| compound | case | functional | remark | ¹¹⁵In NQCC (C_Q) [MHz] |
|---|---|---|---|---|
| am-InGaZnO4 | In atom (bonded to 6 O; 3.02 Å from the defect) at interstitial H (charge -1; as a hydroxyl; nearest metals Ga at 2.3 Å, Ga at 2.5 Å, Zn at 2.8 Å, In at 2.9 Å and In at 3.0 Å) | HSE06 on r2SCAN geometries | such values missed their lab check, which had only other elements; a learned potential made the glass; it may ionize in a larger cell; metals trap two of the electrons, and in HSE06 such forms are almost never as stable as charge +1; includes a lasting rearrangement of the glass | -181 |